First-principles data

Within r²SCAN on HSE06 geometries, the iron-tin pair (Fe_Ga–Sn_Ga) in wurtzite GaN (charge +1, spin 5/2, about Cs symmetry, nucleus: Ga with 4 N at 1.94 to 1.95 Å, 3.17 Å from the atom with the most spin, mean of 2 alike) (remark: the isotropic part lacks core polarization; in a test radical the isotropic part was over 25% off the all-electron value) is found to have an isotropic ⁶⁹Ga hyperfine coupling a of 6.44 MHz and an axial ⁶⁹Ga hyperfine coupling b (A∥ = a + 2b) of 1.04 MHz.

Within r²SCAN, mode I cleavage on (100) in HfO2 (Pca21) (polar orthorhombic structure, axes b < c < a, cut between atomic planes 0.17 Å apart, with O outermost on both sides) is found to have a traction (at a rigid opening of 0.15 Å) of 23.2 GPa, a traction (at a rigid opening of 0.3 Å) of 35.0 GPa, a traction (at a rigid opening of 0.45 Å) of 39.1 GPa, a traction (at a rigid opening of 0.49 Å) of 39.3 GPa, a traction (at a rigid opening of 0.6 Å) of 38.4 GPa and a traction (at a rigid opening of 0.8 Å) of 33.5 GPa.

The band of the antisymmetric C-H stretch of CH3 bonded to Si (2 modes per cell) at the reacting site after the step SiH3CH3(g) → SiH3* + CH3* (at the two atoms of one dimer (bare Si and bare Ge)) on otherwise H-terminated Si(001)-2×1 (2.4 nm² cell) was studied in GGA-PBEsol (remark: not checked against measurements; the product may have lower forms; rough, from few k-points), where its infrared intensity (per cell, summed over both in-plane directions) equals 0.9 km/mol.

the reaction Al(CH3CH(CH2)CH3)2(iPr-amd)* → Al(CH3CH(CH2)CH3)(iPr-amd)* + CH3CH(CH2)CH3* on Al-terminated Ni2Al3(10-11) (iPr-amd: N,N'-diisopropylacetamidinate) was studied in rev-vdW-DF2 (remark: this method puts whole depositions too far uphill), where its reaction energy (each species adsorbed separately) equals -1.26 eV.

Within rev-vdW-DF2, a SiF2 surface species on tetragonal MoSi2(110) with Mo and Si in the outermost layer is found to have a zero-point energy change on adsorption of 0.05 eV, a net Bader charge on the adsorbate of -0.10 e, a work function change on adsorption (one adsorbate per 1.25 nm²) of 0.35 eV and a highest harmonic wavenumber of the adsorbate of 833 cm-1.

Within TASK, an O vacancy with added 2 H near the interface of SiO2 on Si(001) (model 2) (0.8 Å into the Si from interface 1) (remark: one site in one model; one charge is only metastable; the same calculation in HSE06 missed its lab check) is found to have a transition level above valence band of Si (+2/0) of -0.79 eV, a transition level above valence band of Si (+1/0) of -1.60 eV, a transition level above valence band of Si (0/-1) of 2.78 eV and a transition level above valence band of Si (0/-2) of 1.82 eV.

The etch step *TaOCl + *Cl → TaOCl2(g) (the Ta is an adatom, and takes Cl from the terrace) on Ta(110) with 3.3 Cl/nm² on the terrace (1.23 nm² cell) was studied in transition-state theory on r²SCAN+rVV10 (remark: not checked against measurements; a higher saddle may lie on the way; the products lie above the transition state), where its log10 of the rate constant of crossing the barrier in s⁻¹ (25 °C) equals -2.3, its log10 of the rate constant of crossing the barrier in s⁻¹ (250 °C) equals 4.1 and its log10 of the rate constant of crossing the barrier in s⁻¹ (600 °C) equals 7.5.

the [Bi(HSO4)(H2O)7]²⁺ complex in water (dodecahedral, singlet, ligand bound by 1 sulfuryl O, protonated at sulfuryl O; ligand, in any protonation state: sulfate) was studied in ωB97M-V/SMD//B3LYP-D4 with no outer waters, where its intrinsic atomic orbital charge on Bi equals 1.85 e, its intrinsic atomic orbital charge on the hydrogen sulfate ligand equals -0.84 e, its mean intrinsic atomic orbital charge per water ligand equals 0.14 e and its intrinsic atomic orbital charge on the most positive H equals 0.440 e.

The reaction Si-O + HBr → Si-Br + H-O of one molecule with one Si-O bond in amorphous SiO2 containing one OH for every six silicon atoms (simulated as Si36O75H6) (at one 1.61 Å bond picked as typical, with the attacked Si bonded to 4 O, and the leaving O to 2 Si at an angle of 156° to the bond) was studied in transition-state theory on r²SCAN+rVV10 (remark: not checked against measurements; the glass is a bond-switching model; no tunnelling or back reaction), where its log10 of the prefactor in s⁻¹ (including the zero-point term, 25 °C) equals 11.5, its log10 of the rate constant in s⁻¹ (once the molecule is beside the bond, 400 °C) equals -3.7, its log10 of the rate per bond in s⁻¹ (in equilibrium with the gas at 1 bar, 400 °C) equals -10.4, its log10 of the prefactor in s⁻¹ (including the zero-point term, 400 °C) equals 11.6, its log10 of the rate constant in s⁻¹ (once the molecule is beside the bond, 900 °C) equals 2.9 and its log10 of the rate per bond in s⁻¹ (in equilibrium with the gas at 1 bar, 900 °C) equals -3.7.

Within HSE06 on r²SCAN geometries, an O atom (bonded to 1 In and 3 Zn; 3.09 Å from the defect) at interstitial H (charge +1; as a hydroxyl; nearest metals Zn at 2.3 Å, In at 2.7 Å, Zn at 2.8 Å, In at 2.9 Å and Zn at 3.0 Å) in amorphous In-Zn mixed oxide with a molar In-to-Zn ratio of 1:2 (remark: such values missed their lab check; a learned potential made the glass; includes a lasting rearrangement of the glass) is found to have a quadrupole coupling C_Q of ¹⁷O of -2.42 MHz.

Within r²SCAN, an In atom (bonded to 6 O; 3.64 Å from the defect) at an O vacancy holding two H (charge 0; as two H on metals; the missing O was bonded to 2 In and 2 Ga; nearest metals Ga at 2.0 Å, Ga at 2.0 Å, In at 2.6 Å, In at 2.6 Å and Ga at 3.5 Å) in amorphous In-Ga mixed oxide with a molar In-to-Ga ratio of 2:1 (remark: not checked against measurements; a learned potential made the glass; with the core hole its sign may differ) is found to have an initial-state In 1s binding-energy shift (relative to its element's mean in the defect-free film) of -0.29 eV and an initial-state In 1s binding-energy shift (relative to the same atom without the defect) of -0.06 eV.

SiH3N(CH3)2* splitting into N(CH3)2* and SiH3* on the (111) facet of C54-TiSi2, Si-terminated, with 5.9 I per nm² preadsorbed (1.36 nm² cell) was studied in RPBE//rev-vdW-DF2 (remark: the layer has a lower arrangement that the search missed; the surface itself rearranges; it binds differently on the clean surface; the clean surface's value is doubtful), where its energy of the transition state less that on the clean surface, both relative to the gas equals 1.61 eV.

Within r²SCAN, an O atom (bonded to 1 In, 1 Ga and 1 Zn; 3.80 Å from the defect) at an O vacancy with one H 2.6 Å away (charge -1; as H on metal; the missing O was bonded to 3 In and 1 Zn; the metals nearest to the vacant site are In at 1.8 Å, Zn at 2.3 Å, In at 2.3 Å, In at 2.6 Å and Zn at 2.8 Å) in amorphous indium gallium zinc oxide with an atomic ratio of In:Ga:Zn = 2:1:3 (remark: such values missed their lab check; a learned potential made the glass; it may ionize in a larger cell; metals trap two of the electrons, and in HSE06 such forms are almost never as stable as charge +1) is found to have a quadrupole coupling C_Q of ¹⁷O of -5.60 MHz and a field-gradient asymmetry η of 0.75.

parallel-stacked bilayer CdCl2 in the AbC BcA configuration (sites lettered from the bottom, anions in capitals) was studied in HSE06 on r²SCAN+rVV10 geometries (remark: not checked against measurements), where its computed band gap equals 5.22 eV.

Li on Ru's site in amorphous Ru46W28N26 (mean over sites) was studied in PBEsol on r²SCAN geometries (remark: not checked against measurements; a learned potential made the glass; only 2 sites gave a value), where its substitution energy (against bulk Li and bulk Ru) equals 0.00 eV.

Within HSE06 ΔSCF on r²SCAN+rVV10 geometries, a C atom (in a molecule with no bond to the surface; bonded to 3 H and N; one of 3 alike) of intact adsorbed AlH3(NMe3) on α-cristobalite SiO2(101) with 4.9 single silanols per nm² (coverage 0.61 per nm²) (remark: its lab check passed, but had no case like this) is found to have a core-level C 1s binding energy (from the vacuum level of the adsorbate-free surface, calibrated to one measured line) of 292.13 eV.

a Ge dangling bond (backed by two Ge and one O) with added O near the interface of GeO2 on Ge(001) (0.8 Å into the Ge from interface 1) was studied in HISS (remark: one site in one model; a lower structure may be missing; the passivant also bonds to other atoms; includes a wider rearrangement of the stack; its depth differs with its charge; the same calculation in HSE06 missed its lab check), where its transition level above valence band of Ge (+1/-1) equals 0.33 eV.

Within r²SCAN ΔSCF on HSE06 geometries, an O atom (bonded to 1 Ga at 1.89 Å, 1 Zn at 2.07 Å and 1 In at 2.07 Å; 2.8 Å from the defect's centre; 2.5 Å into the amorphous InGaZnO4 from the interface) at an O vacancy with added N (charge -1; at the interface) in a stack of bilayer of a-SiO2 on top of a-InGaZnO4 (remark: atoms' shifts narrowly missed their lab check; one small model of the interface; includes a wider rearrangement of the stack) is found to have a core-level O 1s binding-energy shift (relative to the mean line inside the amorphous InGaZnO4 without the defect) of -0.69 eV.

Within HSE06 ΔSCF, an O atom (bonded to 4 Hf at 2.06 to 2.51 Å; 2.6 Å from the defect's centre; 4.3 Å into the amorphous HfO2 from the interface) at an O vacancy (charge -2; spin moment 2 μB; 5.1 Å into the amorphous HfO2 from the interface) in a stack of bilayer of a-HfO2 on top of a-Al2O3 (remark: atoms' shifts narrowly missed their lab check; one small model of the interface; the mean of any spin-split line; includes a wider rearrangement of the stack) is found to have a core-level O 1s binding-energy shift (relative to the mean line inside the amorphous HfO2 without the defect) of -0.42 eV.

gaseous Hf(OMe)4(thf)⁺ (doublet, cation of: tetramethoxo(tetrahydrofuran)hafnium) was studied in ωB97X-D3(BJ), where its Hirshfeld charge on the Hf atom equals 0.82 e, its least positive Hirshfeld charge on one methoxo ligand equals -0.16 e, its most positive Hirshfeld charge on one methoxo ligand equals 0.28 e, its Hirshfeld charge on the tetrahydrofuran ligand equals 0.40 e, its Hirshfeld spin population on the Hf atom equals 0.00 and its lowest Hirshfeld spin population on one methoxo ligand equals 0.00.

P (Cmce) (black-phosphorus-type structure, axes a < c < b, in tension along [001], other stresses relaxed) was studied in r²SCAN+rVV10, where its transverse strain (perpendicular to the load and to [100], at 1% tensile strain) equals 0.1 %, its transverse strain (perpendicular to the load and to [100], at 2.5% tensile strain) equals 0.2 %, its transverse strain (perpendicular to the load and to [100], at 5% tensile strain) equals 0.3 %, its transverse strain (perpendicular to the load and to [100], at 7.5% tensile strain) equals 0.4 %, its transverse strain (perpendicular to the load and to [100], at 10% tensile strain) equals 0.5 % and its transverse strain (perpendicular to the load and to [100], at 12.5% tensile strain) equals 0.4 %.

The O atom (of those within 4 Å) whose 1s level changes most at an O vacancy (charge 0) in amorphous indium gallium zinc oxide with an atomic ratio of In:Ga:Zn = 10:1:1 was studied in HSE06 on r²SCAN geometries (remark: such values missed their lab check; a learned potential made the glass; some sites may ionize in a larger cell; some sites aren't minima in HSE06; some sites include a lasting rearrangement of the glass), where its size of the quadrupole coupling C_Q of ¹⁷O (mean over 26 sites) equals 3.79 MHz, its size of the quadrupole coupling C_Q of ¹⁷O (lowest of 26 sites) equals 1.13 MHz, its size of the quadrupole coupling C_Q of ¹⁷O (highest of 26 sites) equals 6.26 MHz, its scatter (1σ) of the size of the quadrupole coupling C_Q of ¹⁷O (over 26 sites) equals 1.56 MHz, its size of the quadrupole coupling C_Q of ¹⁷O (mean over the 4 sites where it's bonded to 2 In and 1 Ga) equals 5.00 MHz and its size of the quadrupole coupling C_Q of ¹⁷O (mean over the 6 sites where it's bonded to 3 In) equals 5.44 MHz.

Within PBEsol on r²SCAN geometries, an additional Be atom in F-doped silica glass (SiOF) with 7% F (Fermi level at mid-gap) (remark: not checked against measurements; the glass is a bond-switching model; no lower charge was tried) is found to have a most stable charge state of 0.00 e.

Within RPBE ΔSCF on r²SCAN+rVV10 geometries, an N atom (in C4H10N; bonded to 2 C, and to 2 Mo of the surface) of reacted Hf(NEt2)4 (split into C12H30HfN3 (on O) and C4H10N (on Mo)) on Mo(110), with half a layer of O in threefold hollows (2×1) (coverage 0.55 per nm²) (remark: not checked against measurements; other products may be lower) is found to have a core-level N 1s binding-energy shift (relative to N bonded to 2 C and Hf in gaseous Hf(NEt2)4, after adding the adsorbate-free surface's work function) of 0.50 eV.

Within r²SCAN, a platinum-for-tin substitution in rutile SnO2 (P42/mnm) (net spin 1 μB at charge +1 and 0 μB at charge 0) (remark: such values missed their lab check) is found to have a relaxation energy (charge +1, from the geometry of charge 0) of 0.56 eV, a Huang Rhys factor (charge +1, from the geometry of charge 0) of 10, an effective phonon energy (charge +1, along the +1/0 configuration coordinate) of 44 meV, a relaxation energy (charge 0, from the geometry of charge +1) of 0.62 eV, a Huang Rhys factor (charge 0, from the geometry of charge +1) of 11 and an effective phonon energy (charge 0, along the +1/0 configuration coordinate) of 48 meV.

Within ωB97X-D3(BJ), the AlH(CH3)2···F pre-reaction complex for gas-phase abstraction leading to Al(CH3)2 + HF (doublet) is found to have a Al-H distance (bond that the reaction breaks) of 1.59 Å, a Al-H Mayer bond order (bond that the reaction breaks) of 0.94, a F-H distance (bond that the reaction forms) of 2.76 Å and a F-H Mayer bond order (bond that the reaction forms) of 0.00.

Within PBEsol ΔSCF on r²SCAN+rVV10 geometries, a C atom (bonded to H, N and C; one of 2 alike) of intact adsorbed pyridine on hydroxylated (0001) surface of α-Al2O3 with OH coverages of 5.1 nm⁻² (terminal) and 5.1 nm⁻² (bridging) (coverage 0.73 per nm²) (remark: a bond of the surface opens) is found to have a core-level C 1s binding energy (from the vacuum level of the adsorbate-free surface, calibrated to one measured line) of 292.02 eV.

Within r²SCAN, an O atom (bonded to 1 Ga and 2 Zn at 1.83 to 1.96 Å) in amorphous Ga-Zn mixed oxide with a molar Ga-to-Zn ratio of 1:2 (defect-free, quenched sample 4) (remark: such values missed their lab check; a learned potential made the glass) is found to have a quadrupole coupling C_Q of ¹⁷O of 4.53 MHz and a field-gradient asymmetry η of 0.67.

atomic H adsorbed on Ni/Si-terminated NiSi(111) precovered with 7.8 Ni per nm² (1.16 nm² cell) was studied in RPBE//rev-vdW-DF2 (remark: the same calculation in rev-vdW-DF2 missed its lab check on clean surfaces), where its formation energy (against H2(g)) equals -0.51 eV and its change in adsorption energy from the clean surface (positive if weaker) equals 0.02 eV.

A surface Ga atom (bonded to 3 As, and to F of the adsorbate; 0.5 Å below the adsorbate-free surface's top heavy atom) beside reacted SF6 (split into F3S (with no bond to the surface), F (on In), F (on As) and F (on Ga)) on bare In0.5Ga0.5As(110) (coverage 0.69 per nm²) was studied in PBEsol ΔSCF on r²SCAN+rVV10 geometries (remark: its lab check passed, but had no case like this; the alloy is an ordered stand-in; its calibration, in a metal, may not carry over; other products may be lower), where its core-level Ga 2p3/2 binding energy (from the vacuum level of the adsorbate-free surface, calibrated to one measured line) equals 1121.71 eV.

Within PBEsol on HSE06 geometries, the yttrium-vacancy pair (Y_Ge–V_O) in alpha-quartz GeO2 (P3121) (charge 0, spin 1/2, about C1 symmetry, nucleus: O with 2 Ge at 1.77 to 1.78 Å and 1 Y at 2.90 Å, 1.78 Å from the atom with the most spin) (remark: this charge is never the stable one) is found to have an isotropic ¹⁷O hyperfine coupling a of -39.4 MHz, an axial ¹⁷O hyperfine coupling b (A∥ = a + 2b) of -17.0 MHz, a quadrupole coupling eQVzz/h of ¹⁷O of -6.04 MHz and a net spin on the atom (in its Voronoi cell) of 0.102 electrons.

gaseous WHEt5 (name: pentaethylhydridotungsten) was studied in binary-encounter-Bethe (BEB) theory on Hartree-Fock orbitals with an ωB97M-V threshold (remark: not checked against measurements), where its total electron-impact ionization cross section at 10 eV equals 0.317 Å², its total electron-impact ionization cross section at 12 eV equals 1.38 Å², its total electron-impact ionization cross section at 15 eV equals 4.45 Å², its total electron-impact ionization cross section at 20 eV equals 12.1 Å², its total electron-impact ionization cross section at 30 eV equals 23.2 Å² and its total electron-impact ionization cross section at 50 eV equals 32.1 Å².